Computed values

formula & space group & system & functional & remark & result \\
\hline
a free-standing (001) film of 5 cation layers cut from rutile (P42/mnm) TiO2 & - & bare & r2SCAN+rVV10 & not checked against measurements; these methods wrongly put other TiO2 phases below rutile & excess energy over the rutile-type (P42/mnm) bulk crystal 1082.3 meV per cation \\
Mo(321) with an adlayer of Br atoms & - & surface cell area 1.11 nm² & r2SCAN+rVV10//rev-vdW-DF2 & - & adlayer formation energy per adsorbate at 8.1/nm², with gas-phase Br$_{2}$ as the reference state -2.87 eV; adlayer formation energy per adsorbate at 9.0/nm², with gas-phase Br$_{2}$ as the reference state -2.69 eV; adlayer formation energy per adsorbate at 10.8/nm², with gas-phase Br$_{2}$ as the reference state -2.42 eV \\
C16 copper dialuminide & - & Au dopant on an Al site & PBEsol & not checked against measurements & change in defect formation energy at -1.5% volumetric strain under hydrostatic deformation 7 meV; change in defect formation energy at +1.5% volumetric strain under hydrostatic deformation -6 meV; change in defect formation energy at -2% biaxial strain in the (001) plane 86 meV; change in defect formation energy at +2% biaxial strain in the (001) plane -117 meV; ΔE^f (σ ∥ [100], ε = -1%) 14 meV; ΔE^f (σ ∥ [100], ε = +1%) -18 meV \\
iridium & Fm$\bar{3}$m, no. 225 & substitutional-interstitial Al-N pair (Al on the Ir site), separated by 3.24 Å, 2 host atoms adjacent to both, 4 Ir around N, 108-site supercell & r2SCAN & - & excess relaxation volume of the pair over the two separated defects combined 0.1 Å³; greatest distance moved by a host atom 0.25 angstrom; partial charge on aluminum from Bader analysis 2.22 e; nearest Al–Ir separation 2.69 angstrom; Al off-site displacement 0.03 angstrom; partial charge on nitrogen from Bader analysis -0.86 e \\
wurtzite AlN & P63mc & interstitial H & DD-RSH-CAM & this method missed its lab check & (−/+) charge transition level above the VBM 3.90 eV; (−/+) charge transition level below the CBM 2.50 eV \\
amorphous multicomponent oxide with In, Ga and Zn cations in a mole ratio of 4:1:1 & - & O atom (bonded to 2 In and 1 Zn; 3.55 Å from the defect) at interstitial H (charge -1; as H on metal; nearest metals In at 1.9 Å, In at 2.0 Å, Ga at 2.8 Å, In at 3.0 Å and In at 3.1 Å) & r2SCAN & not checked against measurements; a learned potential made the glass; usually not the lowest form at this charge; without the cell's charged background, about 0.2 eV higher per unit of positive charge; with the core hole its sign may differ & O 1s binding energy shift in the initial-state approximation, relative to the O mean in the pristine film -0.70 eV; defect-induced initial-state shift in the O 1s binding energy of the same atom -0.11 eV \\
bare Ru(0001) & - & C atom (bonded to 3 H and C; one of 2 alike) of intact adsorbed SiMe3(NEt2), coverage 0.99 per nm² & PBEsol ΔSCF on r2SCAN+rVV10 geometries & its lab check passed, but had no case like this; the hole is probably overscreened in this small cell; a charge-transfer final state, so the main line may lie higher & C 1s binding energy (referenced to the Fermi level, calibrated to one measured line) 285.28 eV \\
SiF$_{3}$CH$_{3}$(ads) → CH$_{3}$(ads) + SiF$_{3}$(ads) on Si-terminated t-WSi$_{2}$(112) & - & - & RPBE//rev-vdW-DF2 & the reactant is unbound in this method, so this means little & activation energy from the adsorbed reactant 1.72 eV \\
2×1-reconstructed Si$_{0.5}$Ge$_{0.5}$(100) surface, one H per dimer atom, after 3.3 H per square nanometre are replaced by F & - & removal of one surface atom as GeF4(g), 1.23 nm² surface cell & r2SCAN+rVV10 & not checked against measurements; an upper bound; one random arrangement of the alloy & lowest removal energy found among the sites, with any ligands supplied by the surface 9.24 eV \\
oxygen vacancy (V_O) in amorphous indium zinc oxide with In:Zn = 1:3 & - & N = 153 atoms, sample 3 & r2SCAN & a learned potential made the glass; not checked against measurements & mean O-site energy relative to the most stable form identified, over all O sites, +2 charge state, local relaxations only 1.62 eV; std. dev. of the energy over all O sites, charge +2, locally relaxed structures 0.63 eV \\
the second intermediate in the aqueous cleavage of the V-O bond of VO(OH)2-OVO(OH)2 (a cluster model of V2O5) by H3PO4 & - & 3 further explicit waters, etchant at 1 mol/L, a path on which the metal first binds the new group; at this point: with the bond whole and a new group other than water on the metal & B3LYP-D4/C-PCM & - & V(central)–O(leaving) bond length 2.027 angstrom \\
hydroxylated m-ZrO$_{2}$($\bar{1}$11) slab carrying 4.5 bridging OH per nm² & - & reaction O-H* + HfCl4 → O-HfCl3* + HCl at a full inhibitor layer of aniline (bound by aniline + OH* → C6H6N* + H2O; 2.3 per nm²), 1.33 nm² supercell & ωB97M-V//r2SCAN+rVV10 & not checked against measurements; an unconfirmed saddle & ΔE‡ relative to the separated reactants -2.08 eV; shift of the transition-state energy by the inhibitor, inhibited less uninhibited surface, each at its best site 0.33 eV \\